Computed values

Task: estimate the r²SCAN+rVV10 result for the ligand transfer O* + Htfac → O-H* + tfac* (tfac = trifluoroacetylacetonate), which hands tfac to a top Hf atom (originally bonded to 6 O) on clean monoclinic HfO₂(1̄11) surface (1.31 nm² surface cell).
Answer: bond distance of the new O–Hf bond in the final state 2.22 Å and bond distance of the new H–O bond in the final state 0.96 Å